Relaxed structures from a DFT study of these cases, among others:
- the reaction OH(surface) + HF(g) → F(surface) + H2O(g) on β-Si3N4(0001) with 6.0 OH and 6.0 NH per nm², after replacing 0.7 OH per nm² by F
- the reaction OH(surface) + 1/2 F2(g) → F(surface) + 1/2 O2(g) + 1/2 H2(g) on β-Si3N4(0001) with 6.0 OH and 6.0 NH per nm², after replacing 0.7 OH per nm² by F
- the reaction OH(surface) + HF(g) → F(surface) + H2O(g) on β-Si3N4(0001) with 6.0 OH and 6.0 NH per nm², after replacing 2.0 OH per nm² by F
- the reaction OH(surface) + 1/2 F2(g) → F(surface) + 1/2 O2(g) + 1/2 H2(g) on β-Si3N4(0001) with 6.0 OH and 6.0 NH per nm², after replacing 2.0 OH per nm² by F
- the reaction OH(surface) + HF(g) → F(surface) + H2O(g) on β-Si3N4(0001) with 6.0 OH and 6.0 NH per nm², after replacing 4.0 OH per nm² by F
- the reaction OH(surface) + 1/2 F2(g) → F(surface) + 1/2 O2(g) + 1/2 H2(g) on β-Si3N4(0001) with 6.0 OH and 6.0 NH per nm², after replacing 4.0 OH per nm² by F
- the reaction OH(surface) + HF(g) → F(surface) + H2O(g) on β-Si3N4(0001) with 6.0 OH and 6.0 NH per nm², after replacing 6.0 OH per nm² by F
- the reaction OH(surface) + 1/2 F2(g) → F(surface) + 1/2 O2(g) + 1/2 H2(g) on β-Si3N4(0001) with 6.0 OH and 6.0 NH per nm², after replacing 6.0 OH per nm² by F

They can include metastable forms and reference structures, such as a clean host or a free molecule. Learned potentials proposed many of the starting structures, and made any amorphous part.

The surface at one coverage (FH35N60O8Si45), relaxed in r2SCAN+rVV10 with the first 60 atoms held:
149
Lattice="13.1581 0 0 -6.5791 11.3953 0 0 0 28" pbc="T T F"
H 10.907 0.976 2
H 6.859 1.361 2
H 1.971 1.461 2
H 4.328 4.775 2
H 0.28 5.159 2
H 8.55 5.26 2
H -2.251 8.573 2
H 6.859 8.958 2
H 1.971 9.058 2
H 4.546 1.866 2.36
H -0.657 2.727 2.36
H 9.269 3.005 2.359
H -2.033 5.664 2.36
H 5.922 6.525 2.36
H 2.689 6.803 2.359
H 4.546 9.463 2.36
H -0.657 10.323 2.36
H -3.89 10.602 2.359
N 8.772 0 3.197
Si 10.487 0.212 3.197
Si 7.731 1.379 3.197
Si 1.52 2.207 3.197
N -0.203 2.392 3.197
N 4.609 2.426 3.197
N 8.752 2.779 3.197
N 2.193 3.798 3.197
Si 3.908 4.011 3.197
Si 1.152 5.177 3.197
Si 8.099 6.006 3.197
N -1.97 6.225 3.197
N 6.376 6.191 3.197
N 2.173 6.577 3.197
N -4.386 7.597 3.197
Si -2.672 7.809 3.197
Si 7.731 8.975 3.197
Si 1.52 9.804 3.197
N -0.203 9.989 3.197
N 4.609 10.023 3.197
N -4.406 10.375 3.197
N 4.386 0 4.649
N 10.985 1.02 4.649
N 1.97 1.372 4.649
N 6.783 1.406 4.649
Si 5.059 1.591 4.649
Si -1.152 2.42 4.649
Si 9.251 3.586 4.649
N -2.193 3.799 4.649
N 4.406 4.818 4.649
N 0.203 5.205 4.649
N 8.549 5.171 4.649
Si -1.52 5.389 4.649
Si 5.427 6.218 4.649
Si 2.672 7.384 4.649
N 4.386 7.597 4.649
N -2.173 8.617 4.649
N 1.97 8.969 4.649
N 6.782 9.003 4.649
Si 5.059 9.188 4.649
Si -1.152 10.017 4.649
Si -3.908 11.183 4.649
Si 10.486 0.199 6.091
Si 7.738 1.39 6.097
Si 1.509 2.21 6.098
N -0.219 2.391 6.101
N 4.617 2.41 6.099
N 8.763 2.79 6.099
N 2.194 3.801 6.116
Si 3.913 3.998 6.098
Si 1.16 5.189 6.1
Si 8.084 6.008 6.098
N -1.966 6.204 6.101
N 6.358 6.198 6.1
N 2.187 6.59 6.099
N -4.386 7.597 6.12
Si -2.665 7.793 6.098
Si 7.741 8.988 6.098
Si 1.502 9.803 6.098
N -0.222 9.991 6.101
N 4.614 10.008 6.102
N -4.393 10.388 6.1
N 2.189 11.392 6.118
N 10.972 1.005 7.542
N 1.968 1.385 7.542
N 6.798 1.425 7.548
N 4.418 4.795 7.548
N 8.521 5.173 7.549
N -2.163 8.589 7.55
N 1.943 8.97 7.549
N 6.8 9.025 7.55
Si 5.076 1.588 7.564
Si -1.157 2.402 7.568
Si 9.245 3.605 7.561
N 0.22 5.223 7.55
Si -1.499 5.381 7.568
Si 5.414 6.206 7.564
Si 2.664 7.398 7.566
Si 5.082 9.187 7.566
Si -1.167 9.999 7.564
Si -3.913 11.205 7.563
N 10.964 3.793 7.665
N 4.386 7.602 7.669
N -2.191 11.394 7.664
N -0.15 2.372 8.941
Si 10.453 0.214 8.977
Si 7.724 1.355 9.014
Si 1.539 2.213 9.015
N 4.576 2.446 8.973
N 8.752 2.728 8.964
Si 3.891 4.022 9.017
Si 1.144 5.144 9.025
Si 8.116 6.017 9.014
N -2.011 6.242 8.969
N 6.413 6.218 8.969
N 2.175 6.524 8.967
Si -2.689 7.817 9.017
Si 7.734 8.958 9.016
Si 1.53 9.803 9.016
N -0.17 10.009 8.972
N 4.574 10.054 8.978
N -4.403 10.332 8.965
N 2.198 3.794 9.139
N -4.386 7.596 9.141
N 2.186 11.388 9.142
H 4.099 1.827 9.63
H -2.452 5.621 9.646
H 2.943 6.433 9.632
H 6.107 6.929 9.634
H 4.105 9.431 9.637
H -3.644 10.26 9.641
H -0.478 10.717 9.638
H 9.492 2.704 9.66
H -0.58 2.747 9.779
F 10.92 1.075 10.238
H 6.016 1.948 10.243
H 5.265 5.201 10.249
H 1.88 8.029 10.249
H 1.839 0.465 10.302
O 6.752 1.318 10.322
O 2.081 1.402 10.324
H 8.392 4.256 10.29
O 4.348 4.892 10.319
O 0.188 5.131 10.341
O 8.633 5.193 10.326
H -0.532 5.776 10.282
O -2.238 8.683 10.324
O 6.757 8.912 10.323
H -1.318 8.984 10.265
O 2.066 8.98 10.319
H 6.05 9.573 10.277

The surface at one coverage (F3H33N60O6Si45), relaxed in r2SCAN+rVV10 with the first 60 atoms held:
147
Lattice="13.1581 0 0 -6.5791 11.3953 0 0 0 28" pbc="T T F"
H 10.907 0.976 2
H 6.859 1.361 2
H 1.971 1.461 2
H 4.328 4.775 2
H 0.28 5.159 2
H 8.55 5.26 2
H -2.251 8.573 2
H 6.859 8.958 2
H 1.971 9.058 2
H 4.546 1.866 2.36
H -0.657 2.727 2.36
H 9.269 3.005 2.359
H -2.033 5.664 2.36
H 5.922 6.525 2.36
H 2.689 6.803 2.359
H 4.546 9.463 2.36
H -0.657 10.323 2.36
H -3.89 10.602 2.359
N 8.772 0 3.197
Si 10.487 0.212 3.197
Si 7.731 1.379 3.197
Si 1.52 2.207 3.197
N -0.203 2.392 3.197
N 4.609 2.426 3.197
N 8.752 2.779 3.197
N 2.193 3.798 3.197
Si 3.908 4.011 3.197
Si 1.152 5.177 3.197
Si 8.099 6.006 3.197
N -1.97 6.225 3.197
N 6.376 6.191 3.197
N 2.173 6.577 3.197
N -4.386 7.597 3.197
Si -2.672 7.809 3.197
Si 7.731 8.975 3.197
Si 1.52 9.804 3.197
N -0.203 9.989 3.197
N 4.609 10.023 3.197
N -4.406 10.375 3.197
N 4.386 0 4.649
N 10.985 1.02 4.649
N 1.97 1.372 4.649
N 6.783 1.406 4.649
Si 5.059 1.591 4.649
Si -1.152 2.42 4.649
Si 9.251 3.586 4.649
N -2.193 3.799 4.649
N 4.406 4.818 4.649
N 0.203 5.205 4.649
N 8.549 5.171 4.649
Si -1.52 5.389 4.649
Si 5.427 6.218 4.649
Si 2.672 7.384 4.649
N 4.386 7.597 4.649
N -2.173 8.617 4.649
N 1.97 8.969 4.649
N 6.782 9.003 4.649
Si 5.059 9.188 4.649
Si -1.152 10.017 4.649
Si -3.908 11.183 4.649
Si 10.487 0.199 6.093
Si 7.738 1.387 6.097
Si 1.509 2.209 6.097
N -0.218 2.392 6.101
N 4.62 2.41 6.1
N 8.76 2.791 6.101
N 2.199 3.799 6.114
Si 3.919 3.996 6.099
Si 1.164 5.184 6.093
Si 8.087 6.013 6.093
N -1.963 6.212 6.101
N 6.359 6.196 6.103
N 2.187 6.589 6.103
N -4.389 7.602 6.114
Si -2.668 7.8 6.097
Si 7.738 8.992 6.099
Si 1.501 9.802 6.099
N -0.223 9.987 6.1
N 4.612 10.005 6.103
N -4.398 10.393 6.1
N 2.191 11.39 6.114
N 10.971 1.009 7.542
N 1.972 1.389 7.542
N 6.796 1.396 7.542
N 0.22 5.199 7.542
N 8.546 5.188 7.542
N -2.189 8.61 7.542
Si 5.082 1.584 7.563
Si -1.163 2.408 7.567
Si 9.246 3.602 7.567
N 4.42 4.795 7.551
Si -1.503 5.386 7.567
Si 5.421 6.203 7.572
Si 2.661 7.398 7.572
N 1.943 8.968 7.551
N 6.795 9.027 7.551
Si 5.076 9.19 7.572
Si -1.169 10 7.563
Si -3.913 11.206 7.563
N 4.386 0 7.665
N -2.193 3.799 7.651
N 4.386 7.597 7.685
N -0.15 2.382 8.939
N 8.717 2.738 8.939
N -1.987 6.276 8.939
Si 10.443 0.23 8.982
Si 7.722 1.363 9.015
Si 1.538 2.208 9.015
N 4.585 2.445 8.972
Si 3.902 4.016 9.017
Si 1.159 5.13 8.982
Si 8.136 6.035 8.982
N 6.432 6.207 8.977
N 2.16 6.52 8.977
Si -2.681 7.825 9.015
Si 7.729 8.968 9.017
Si 1.527 9.807 9.017
N -0.174 10.001 8.971
N 4.567 10.063 8.977
N -4.411 10.344 8.971
N 2.205 3.79 9.139
N -4.385 7.611 9.139
N 2.18 11.39 9.139
H 4.127 1.824 9.639
H 2.933 6.424 9.637
H 6.128 6.924 9.637
H 4.096 9.441 9.636
H -3.645 10.261 9.64
H -0.484 10.706 9.639
H -0.622 2.598 9.808
H 9.139 3.04 9.809
H -1.937 5.759 9.809
F 10.934 1.067 10.246
F 0.188 5.136 10.246
F 8.615 5.191 10.247
H 1.84 0.461 10.298
O 6.76 1.31 10.331
O 2.065 1.403 10.332
H 6.054 1.972 10.29
O 4.344 4.893 10.321
H 5.268 5.183 10.271
H 1.856 8.039 10.269
O -2.247 8.684 10.332
O 6.747 8.912 10.32
H -1.319 8.963 10.295
O 2.066 8.985 10.32
H 6.032 9.565 10.266

The surface at one coverage (F6H30N60O3Si45), relaxed in r2SCAN+rVV10 with the first 60 atoms held:
144
Lattice="13.1581 0 0 -6.5791 11.3953 0 0 0 28" pbc="T T F"
H 10.907 0.976 2
H 6.859 1.361 2
H 1.971 1.461 2
H 4.328 4.775 2
H 0.28 5.159 2
H 8.55 5.26 2
H -2.251 8.573 2
H 6.859 8.958 2
H 1.971 9.058 2
H 4.546 1.866 2.36
H -0.657 2.727 2.36
H 9.269 3.005 2.359
H -2.033 5.664 2.36
H 5.922 6.525 2.36
H 2.689 6.803 2.359
H 4.546 9.463 2.36
H -0.657 10.323 2.36
H -3.89 10.602 2.359
N 8.772 0 3.197
Si 10.487 0.212 3.197
Si 7.731 1.379 3.197
Si 1.52 2.207 3.197
N -0.203 2.392 3.197
N 4.609 2.426 3.197
N 8.752 2.779 3.197
N 2.193 3.798 3.197
Si 3.908 4.011 3.197
Si 1.152 5.177 3.197
Si 8.099 6.006 3.197
N -1.97 6.225 3.197
N 6.376 6.191 3.197
N 2.173 6.577 3.197
N -4.386 7.597 3.197
Si -2.672 7.809 3.197
Si 7.731 8.975 3.197
Si 1.52 9.804 3.197
N -0.203 9.989 3.197
N 4.609 10.023 3.197
N -4.406 10.375 3.197
N 4.386 0 4.649
N 10.985 1.02 4.649
N 1.97 1.372 4.649
N 6.783 1.406 4.649
Si 5.059 1.591 4.649
Si -1.152 2.42 4.649
Si 9.251 3.586 4.649
N -2.193 3.799 4.649
N 4.406 4.818 4.649
N 0.203 5.205 4.649
N 8.549 5.171 4.649
Si -1.52 5.389 4.649
Si 5.427 6.218 4.649
Si 2.672 7.384 4.649
N 4.386 7.597 4.649
N -2.173 8.617 4.649
N 1.97 8.969 4.649
N 6.782 9.003 4.649
Si 5.059 9.188 4.649
Si -1.152 10.017 4.649
Si -3.908 11.183 4.649
Si 10.492 0.198 6.093
Si 7.741 1.381 6.092
Si 1.513 2.215 6.092
N -0.217 2.392 6.104
N 4.623 2.417 6.101
N 8.759 2.79 6.104
N 2.195 3.804 6.108
Si 3.916 4.001 6.098
Si 1.162 5.188 6.093
Si 8.084 6.009 6.093
N -1.963 6.213 6.104
N 6.357 6.189 6.103
N 2.181 6.594 6.104
N 8.766 7.596 6.108
Si -2.674 7.8 6.092
Si 7.735 8.988 6.098
Si 1.507 9.802 6.098
N -0.219 9.982 6.101
N 4.62 10.008 6.104
N -4.404 10.393 6.101
N 2.196 11.391 6.108
N 10.974 1.011 7.544
N 1.996 1.403 7.535
N 6.796 1.369 7.535
N 4.394 4.813 7.545
N 0.217 5.199 7.543
N 8.547 5.185 7.544
N -2.212 8.624 7.535
N 1.971 8.982 7.545
N 6.793 8.995 7.544
N 4.386 0 7.649
Si 5.079 1.583 7.564
Si -1.157 2.407 7.574
Si 9.242 3.598 7.574
Si -1.506 5.391 7.574
Si 5.416 6.202 7.571
Si 2.663 7.403 7.571
Si 5.08 9.186 7.571
Si -1.168 10.004 7.564
Si -3.911 11.204 7.564
N -2.193 3.798 7.673
N 4.386 7.597 7.685
N -0.132 2.368 8.945
N 4.612 2.478 8.94
N 8.695 2.729 8.945
N -1.984 6.299 8.945
N -0.16 9.961 8.94
N -4.452 10.352 8.94
Si 10.453 0.225 8.982
Si 7.728 1.338 8.981
Si 1.557 2.225 8.981
Si 3.91 4.02 9.015
Si 1.157 5.142 8.982
Si 8.126 6.029 8.982
N 6.425 6.194 8.977
N 2.151 6.533 8.977
Si -2.705 7.833 8.982
Si 7.722 8.973 9.015
Si 1.526 9.798 9.015
N 4.582 10.064 8.978
N 2.206 3.802 9.136
N 8.763 7.606 9.136
N 2.19 11.383 9.136
H 2.919 6.447 9.644
H 6.115 6.902 9.643
H 4.122 9.442 9.643
H 4.669 1.963 9.81
H -0.597 2.612 9.811
H 9.138 3.011 9.811
H -1.961 5.775 9.812
H -0.634 10.173 9.809
H -4.034 10.659 9.81
F 10.932 1.072 10.246
F 0.184 5.132 10.245
F 8.62 5.191 10.246
F 6.771 1.33 10.256
F 2.04 1.401 10.257
O 4.334 4.884 10.334
H 5.268 5.14 10.316
H 1.817 8.063 10.317
F -2.233 8.664 10.256
O 6.76 8.908 10.333
O 2.063 8.999 10.334
H 6.07 9.588 10.311

The surface at one coverage (F9H27N60Si45), relaxed in r2SCAN+rVV10 with the first 60 atoms held:
141
Lattice="13.1581 0 0 -6.5791 11.3953 0 0 0 28" pbc="T T F"
H 10.907 0.976 2
H 6.859 1.361 2
H 1.971 1.461 2
H 4.328 4.775 2
H 0.28 5.159 2
H 8.55 5.26 2
H -2.251 8.573 2
H 6.859 8.958 2
H 1.971 9.058 2
H 4.546 1.866 2.36
H -0.657 2.727 2.36
H 9.269 3.005 2.359
H -2.033 5.664 2.36
H 5.922 6.525 2.36
H 2.689 6.803 2.359
H 4.546 9.463 2.36
H -0.657 10.323 2.36
H -3.89 10.602 2.359
N 8.772 0 3.197
Si 10.487 0.212 3.197
Si 7.731 1.379 3.197
Si 1.52 2.207 3.197
N -0.203 2.392 3.197
N 4.609 2.426 3.197
N 8.752 2.779 3.197
N 2.193 3.798 3.197
Si 3.908 4.011 3.197
Si 1.152 5.177 3.197
Si 8.099 6.006 3.197
N -1.97 6.225 3.197
N 6.376 6.191 3.197
N 2.173 6.577 3.197
N -4.386 7.597 3.197
Si -2.672 7.809 3.197
Si 7.731 8.975 3.197
Si 1.52 9.804 3.197
N -0.203 9.989 3.197
N 4.609 10.023 3.197
N -4.406 10.375 3.197
N 4.386 0 4.649
N 10.985 1.02 4.649
N 1.97 1.372 4.649
N 6.783 1.406 4.649
Si 5.059 1.591 4.649
Si -1.152 2.42 4.649
Si 9.251 3.586 4.649
N -2.193 3.799 4.649
N 4.406 4.818 4.649
N 0.203 5.205 4.649
N 8.549 5.171 4.649
Si -1.52 5.389 4.649
Si 5.427 6.218 4.649
Si 2.672 7.384 4.649
N 4.386 7.597 4.649
N -2.173 8.617 4.649
N 1.97 8.969 4.649
N 6.782 9.003 4.649
Si 5.059 9.188 4.649
Si -1.152 10.017 4.649
Si -3.908 11.183 4.649
N 8.772 0 6.103
Si 10.488 0.203 6.092
Si 7.738 1.385 6.092
Si 1.51 2.211 6.092
N -0.218 2.386 6.104
N 4.622 2.416 6.104
N 8.755 2.795 6.104
N 2.193 3.798 6.103
Si 3.909 4.001 6.092
Si 1.159 5.184 6.092
Si 8.089 6.009 6.092
N -1.958 6.215 6.104
N 6.361 6.184 6.104
N 2.176 6.593 6.104
N -4.386 7.597 6.103
Si -2.67 7.8 6.092
Si 7.739 8.982 6.092
Si 1.51 9.808 6.092
N -0.218 9.983 6.104
N 4.622 10.013 6.104
N -4.403 10.391 6.104
N 10.949 1.029 7.536
N 1.996 1.399 7.536
N 6.793 1.371 7.536
N 4.37 4.827 7.536
N 0.214 5.169 7.536
N 8.575 5.197 7.536
N -2.209 8.626 7.536
N 1.996 8.996 7.536
N 6.793 8.968 7.536
Si 5.076 1.589 7.571
Si -1.162 2.406 7.571
Si 9.244 3.602 7.571
Si -1.503 5.388 7.571
Si 5.417 6.205 7.571
Si 2.665 7.4 7.571
Si 5.076 9.186 7.571
Si -1.162 10.003 7.571
Si -3.914 11.199 7.571
N 4.386 0 7.673
N -2.193 3.798 7.673
N 4.386 7.597 7.673
N -0.14 2.352 8.945
N 4.613 2.501 8.946
N 8.686 2.745 8.946
N 6.439 6.15 8.945
N -1.966 6.3 8.946
N 2.106 6.543 8.946
N -0.14 9.948 8.945
N 4.613 10.098 8.946
N -4.473 10.341 8.946
Si 10.464 0.231 8.982
Si 7.727 1.35 8.981
Si 1.547 2.218 8.981
Si 3.885 4.029 8.982
Si 1.147 5.148 8.981
Si 8.126 6.016 8.982
Si -2.694 7.828 8.982
Si 7.726 8.947 8.981
Si 1.547 9.815 8.982
N 8.772 0 9.132
N 2.193 3.799 9.132
N -4.386 7.597 9.132
H 4.649 1.982 9.814
H -0.607 2.588 9.813
H 9.119 3.034 9.814
H -1.93 5.78 9.814
H 5.972 6.386 9.813
H 2.54 6.833 9.814
H 4.649 9.578 9.814
H -0.607 10.184 9.813
H -4.04 10.632 9.814
F 10.924 1.073 10.255
F 6.767 1.327 10.254
F 2.046 1.399 10.254
F 4.345 4.871 10.255
F 0.188 5.125 10.254
F 8.626 5.197 10.254
F -2.234 8.669 10.255
F 6.767 8.923 10.254
F 2.046 8.995 10.254
